HSE06 on r2SCAN geometries run on InGaZnO4 in a low-density amorphous state at 5.24 g/cm³, O atom (bonded to 1 In, 1 Ga and 2 Zn; 2.56 Å from the defect) at an O vacancy (charge +2; the missing O was bonded to 2 Ga and 2 Zn; nearest metals Zn at 1.8 Å, Zn at 2.5 Å, Ga at 2.5 Å, Ga at 2.6 Å and Zn at 3.5 Å) (remark: such values missed their lab check; a learned potential made the glass; includes a lasting rearrangement of the glass) finished: ¹⁷O quadrupole coupling constant (C_Q) = 3.41 MHz